First-principles data

Calculations on Zn3PbSe2Te2 (R3m) with PBEsol yield an average electron effective mass of 0.47 m₀.
With r2SCAN, we obtain for La4N2O3 (C2/m) an average electron effective mass of 1.02 m₀.
Calculations on beta-HfBaP2O8 with r2SCAN yield an average electron effective mass of 0.75 m₀.
Calculations on BiBa2SbO2Te3 (Cm) with LDA yield an average electron effective mass of 0.24 m₀.
With PBEsol, we obtain for Al3P2N (I-4m2) an average electron effective mass of 0.23 m₀.
With PBEsol, we obtain for Pb4Mg2TeSSe4 (C2/m) an average electron effective mass of 0.19 m₀.
With HSE06, we obtain for Ga3In2As4Sb (I-4m2) an average electron effective mass of 0.03 m₀.
Calculations on InAg2NaCl6 (R3) with optB88-vdW yield an average electron effective mass of 0.38 m₀.